Q: What does scalar-relativistic MP2 give for a single gas-phase pair of neutral Si and Ag atoms (lowest electronic state found, classical scattering by the repulsive part of the potential, by centre-of-mass energy) (remark: not checked against measurements)?
A: The momentum transfer cross-section σ_mt at a collision energy of 100 eV is 3.65 Å².

Task: estimate the scalar-relativistic Hartree-Fock result for an isolated pair of neutral In and W atoms (lowest electronic state found, classical scattering by the repulsive part of the potential, by centre-of-mass energy) (remark: not checked against measurements).
Answer: momentum transfer cross-section σ_mt at a collision energy of 100 eV 5.65 Å², momentum transfer cross-section σ_mt at a collision energy of 300 eV 3.57 Å², momentum transfer cross-section σ_mt at a collision energy of 1000 eV 2.05 Å² and momentum transfer cross-section σ_mt at a collision energy of 3000 eV 1.16 Å²

Q: What does scalar-relativistic LDA give for a single gas-phase pair of neutral Sr and Cs atoms (lowest electronic state found, classical scattering by the repulsive part of the potential, by centre-of-mass energy) (remark: not checked against measurements)?
A: The momentum transfer cross-section σ_mt at a collision energy of 100 eV is 6.09 Å², the momentum transfer cross-section σ_mt at a collision energy of 300 eV is 3.62 Å², the momentum transfer cross-section σ_mt at a collision energy of 1000 eV is 1.90 Å² and the momentum transfer cross-section σ_mt at a collision energy of 3000 eV is 1.01 Å².

Q: What does scalar-relativistic r2SCAN give for a single gas-phase pair of neutral Li and V atoms (lowest electronic state found, classical scattering by the repulsive part of the potential, by centre-of-mass energy) (remark: not checked against measurements)?
A: The momentum transfer cross-section σ_mt at a collision energy of 100 eV is 1.56 Å², the momentum transfer cross-section σ_mt at a collision energy of 300 eV is 0.744 Å², the momentum transfer cross-section σ_mt at a collision energy of 1000 eV is 0.295 Å² and the momentum transfer cross-section σ_mt at a collision energy of 3000 eV is 0.106 Å².

Q: What does scalar-relativistic ωB97M-V give for an isolated pair of neutral Mg and V atoms (lowest electronic state found, classical scattering by the repulsive part of the potential, by centre-of-mass energy) (remark: not checked against measurements)?
A: The momentum transfer cross-section σ_mt at a collision energy of 100 eV is 3.04 Å², the momentum transfer cross-section σ_mt at a collision energy of 300 eV is 1.64 Å², the momentum transfer cross-section σ_mt at a collision energy of 1000 eV is 0.730 Å² and the momentum transfer cross-section σ_mt at a collision energy of 3000 eV is 0.327 Å².

Q: What does scalar-relativistic LDA give for a single gas-phase pair of neutral Cl and Ga atoms (lowest electronic state found, classical scattering by the repulsive part of the potential, by centre-of-mass energy) (remark: not checked against measurements)?
A: The momentum transfer cross-section σ_mt at a collision energy of 100 eV is 3.30 Å², the momentum transfer cross-section σ_mt at a collision energy of 300 eV is 1.93 Å², the momentum transfer cross-section σ_mt at a collision energy of 1000 eV is 1.00 Å² and the momentum transfer cross-section σ_mt at a collision energy of 3000 eV is 0.481 Å².

Q: What does scalar-relativistic ωB97M-V give for a single gas-phase pair of neutral Co and Pt atoms (lowest electronic state found, classical scattering by the repulsive part of the potential, by centre-of-mass energy) (remark: not checked against measurements)?
A: The momentum transfer cross-section σ_mt at a collision energy of 100 eV is 4.19 Å², the momentum transfer cross-section σ_mt at a collision energy of 300 eV is 2.73 Å², the momentum transfer cross-section σ_mt at a collision energy of 1000 eV is 1.59 Å² and the momentum transfer cross-section σ_mt at a collision energy of 3000 eV is 0.897 Å².

Task: estimate the scalar-relativistic PBE0 result for a single gas-phase pair of neutral Ar and Cd atoms (lowest electronic state found, classical scattering by the repulsive part of the potential, by centre-of-mass energy) (remark: not checked against measurements).
Answer: momentum transfer cross-section σ_mt at a collision energy of 100 eV 4.24 Å², momentum transfer cross-section σ_mt at a collision energy of 300 eV 2.51 Å² and momentum transfer cross-section σ_mt at a collision energy of 1000 eV 1.34 Å²